Simulation summary

slab model of the tetragonal HfO$_2$ (110) surface (P42/nmc, free-standing, 6 cation layers), Miller indices referred to a 3.6 × 3.6 × 5.2 Å cell, 1 NH$_3$ adsorbed per 26 Å² surface cell on each side by r2SCAN+rVV10 (remark: the same calculation in HSE06 missed its lab check; it may have no barrier to the lower form; sensitive to the arrangement of H; only metastable; the k-mesh can miss a band edge) → bulk-referenced ionization potential (average of the two surfaces) 6.74 eV
freestanding anatase-phase (I41/amd) TiO$_2$ nanosheet with (101) faces and 6 cation layers, 1 La_Ti and 1 H_i in a bare 2×1 cell of 39 Å², dopants in the first cation layer by r2SCAN+rVV10 (remark: not checked against measurements; the k-mesh can miss a band edge) → ionization energy of the surface near the dopants 5.39 eV, ionisation energy of the far face 7.68 eV, surface electron affinity on the side of the slab closer to the dopants 2.78 eV, electron affinity (EA) at the face farther from the dopants 5.07 eV, calculated VBM–CBM gap (counting any surface states) 2.61 eV
free-standing (100) slab of antipolar orthorhombic (Pbca) Hf$_{0.5}$Zr$_{0.5}$O$_2$ with 6 cation layers, Miller indices referred to a 10.0 × 5.2 × 5.1 Å cell, alternating Hf and Zr planes, 1 HF adsorbed per 27 Å² cell on each surface by r2SCAN+rVV10 (remark: not checked against measurements; sensitive to the arrangement of H; the k-mesh can miss a band edge) → ionisation potential averaged over the two faces 8.09 eV, mean of the top- and bottom-surface EAs 3.61 eV, calculated VBM–CBM gap (counting any surface states) 4.48 eV
slab model of the tetragonal ZrO$_2$ (101) surface (P42/nmc, free-standing, 6 cation layers), indexed on a 3.6 × 3.6 × 5.2 Å cell, bare, doped with 1 N for O and 1 F for O per 45 Å² cell, dopants in the middle layers by r2SCAN+rVV10 (remark: not checked against measurements; the k-mesh can miss a band edge) → IP (surface with the higher vacuum level) 7.15 eV, surface ionization potential on the side where the vacuum level lies lower 6.96 eV, electron affinity of the surface with the higher vacuum level 3.01 eV, E$_{vac}$ − E$_{CBM}$ on the side where the vacuum level is lower 2.81 eV, calculated VBM–CBM gap (counting any surface states) 4.14 eV
a free-standing (100) film of 6 cation layers cut from polar orthorhombic (Pca21) Hf0.5Zr0.5O2, polar axis c, Hf and Zr in alternate planes, 1×2 cell, bare, doped with 2 Ga for Hf and 1 O vacancy per 51 Å² cell, dopants in the second cation layer at the face with the lower vacuum level before doping by r2SCAN+rVV10 (remark: not checked against measurements; the doped film is only metastable; the k-mesh can miss a band edge) → ionization potential, face with the higher vacuum level before doping 7.59 eV, ionization potential, face with the lower vacuum level before doping 7.45 eV, electron affinity at the face with the higher vacuum level before doping 3.72 eV, EA on the side with the lower vacuum level before dopant incorporation 3.57 eV, calculated VBM–CBM gap (counting any surface states) 3.88 eV
unsupported (0001) film of hexagonal (P-3m1) La$_2$O$_3$, 4 cation layers thick, indexed on a 3.9 × 3.9 × 6.1 Å cell, 2×2 supercell, 3 O per face each replaced by 2 F, per 53 Å² cell by r2SCAN+rVV10 (remark: not checked against measurements; the film left that phase as it relaxed, and what it became depends on the search; the phase may yet survive in DFT; the k-mesh can miss a band edge) → ionisation potential averaged over the two faces 6.04 eV, mean of the top- and bottom-surface EAs 1.42 eV, calculated VBM–CBM gap (counting any surface states) 4.63 eV
vacuum-separated Hf$_{0.5}$Zr$_{0.5}$O$_2$ (111) slab containing 6 cation planes and constructed from the non-centrosymmetric orthorhombic structure (space group Pca2_1), polar axis c, Hf and Zr in alternate planes, with 1 × (OH⁻ added on the positive face and H⁺ added on the negative face), doped with 1 La for Hf and 1 interstitial H per 45 Å² cell, dopants in the middle layers by one-shot HSE06 on r2SCAN+rVV10 orbitals and geometries (remark: not checked against measurements; sensitive to the arrangement of H; the k-mesh can miss a band edge) → ionization potential of the positively poled surface 7.34 eV, IP (P⁻ surface) 6.92 eV, χ (P⁺ surface) 1.89 eV, electron affinity of the negative polar surface 1.47 eV, calculated VBM–CBM gap (counting any surface states) 5.45 eV
free-standing (010)-cut slab of Pbca TiO$_2$ (brookite) containing 6 layers of metal atoms, Miller indices referred to a 9.2 × 5.4 × 5.1 Å cell, 2 HF adsorbed per 47 Å² surface cell on each side by one-shot HSE06 on r2SCAN+rVV10 orbitals and geometries (remark: this method missed its lab check; sensitive to the arrangement of H; the k-mesh can miss a band edge) → IE from the bulk valence band edge (higher-E$_{vac}$ face) 8.95 eV, E$_{vac}$ − E$_{VBM}$(bulk) on the side with the lower vacuum level 8.57 eV
slab model of the monoclinic Hf$_{0.5}$Zr$_{0.5}$O$_2$ ($\bar{1}$11) surface (P21/c, free-standing, 6 cation layers), Hf and Zr in alternate planes, bare, 1 Be on Hf sites and 1 O vacancy per 44 Å² cell, dopants in the outermost cation layer by one-shot HSE06 on r2SCAN+rVV10 orbitals and geometries (remark: not checked against measurements; the k-mesh can miss a band edge) → ionization energy of the surface near the dopants 7.79 eV, ionisation energy of the far face 7.54 eV, surface electron affinity on the side of the slab closer to the dopants 2.69 eV, electron affinity (EA) at the face farther from the dopants 2.44 eV, calculated VBM–CBM gap (counting any surface states) 5.10 eV
free-standing α-Al$_2$O$_3$ in the corundum structure (R$\bar{3}$c, (0001) slab, thickness = 7 cation layers), bare (2×2) cell, 1 Ga_Al per 78 Å², dopants in the cation layer beneath the outermost one, indexed on a 4.8 × 4.8 × 13.0 Å cell by r2SCAN+rVV10 (remark: not checked against measurements; the k-mesh can miss a band edge) → ionization energy of the surface near the dopants 6.63 eV, ionisation energy of the far face 6.65 eV, surface electron affinity on the side of the slab closer to the dopants 1.30 eV, electron affinity (EA) at the face farther from the dopants 1.32 eV, calculated VBM–CBM gap (counting any surface states) 5.33 eV
a free-standing (101) film of 6 cation layers cut from tetragonal (P42/nmc) ZrO2, indexed on a 3.6 × 3.6 × 5.2 Å cell, bare, doped with 1 La for Zr and 1 F for O per 45 Å² cell, dopants in the second cation layer by r2SCAN+rVV10 (remark: not checked against measurements; the k-mesh can miss a band edge) → ionization energy of the surface near the dopants 6.80 eV, ionisation energy of the far face 6.51 eV, surface electron affinity on the side of the slab closer to the dopants 3.19 eV, electron affinity (EA) at the face farther from the dopants 2.90 eV, calculated VBM–CBM gap (counting any surface states) 3.62 eV
freestanding anatase-phase (I41/amd) TiO$_2$ nanosheet with (101) faces and 6 cation layers, p(2×1), clean surfaces, 1 substitutional Ta at Ti sites with 1 N at O sites per 39 Å² cell, dopants in the middle of the film by r2SCAN+rVV10 (remark: not checked against measurements; the k-mesh can miss a band edge) → ionisation potential averaged over the two faces 7.33 eV, mean of the top- and bottom-surface EAs 5.08 eV, calculated VBM–CBM gap (counting any surface states) 2.26 eV
vacuum-separated ZrO$_2$ (111) slab containing 6 cation planes and constructed from the non-centrosymmetric orthorhombic structure (space group Pca2_1), P ∥ c, 1 OH⁻ (positive face) and 1 H⁺ (negative face) per 46 Å² cell, with 2 Y in place of Zr and 1 missing O, dopants in the −P face's outermost cation layer by one-shot HSE06 on r2SCAN+rVV10 orbitals and geometries (remark: not checked against measurements; includes a lasting rearrangement of the host; sensitive to the arrangement of H; the k-mesh can miss a band edge) → ionization potential of the positively poled surface 7.29 eV, IP (P⁻ surface) 6.13 eV, χ (P⁺ surface) 2.06 eV, electron affinity of the negative polar surface 0.91 eV, calculated VBM–CBM gap (counting any surface states) 5.22 eV